First-principles data

Crystal; Space group; Functional; Modulus of rigidity (G) [GPa]; Elastic modulus [GPa]; Poisson ratio (ν); Crystallographic density Dx [g cm⁻³]; Bulk modulus of elasticity [GPa]; Universal anisotropy factor AU
orthorhombic TiMnAl; Amm2; r2SCAN meta-GGA; 84.5; 196; 0.16; 4.73; 96.7; 0.11